| formula | symmetry | method | remark | result |
|---|---|---|---|---|
| Co2GaAl | P4/mmm | r²SCAN | - | bulk modulus 201 GPa |
| Zr3N2 | R-3m | r2SCAN+SOC | doubtful: the average over energy may be far from the value at the Fermi level itself, and can even change the other way | density of states within about 0.2 eV of the Fermi level 0.425 states/eV per atom |
| Ga3AlSeTe3S2 | Cm | vdW-DF2 | doubtful: it includes the strain energy of another functional's geometry | energy of mixing from Ga3AlSeTe5 and Ga3AlSeS5 in the Cm structure 54.81 meV/atom |
| ZrTa2N | P4/nmm | MS-B86bl | - | volume 15.3 Å³/atom |